DFT results

When Zr₂TiPdNi₃P₄ (space group Pm) is calculated with hybrid DFT (HSE06) (remark: doubtful: it includes the strain energy of another functional's geometry), the formation energy referenced to the Pm phases of Zr₃PdNi₃P₄ and Ti₃PdNi₃P₄ is 16.23 meV atom⁻¹.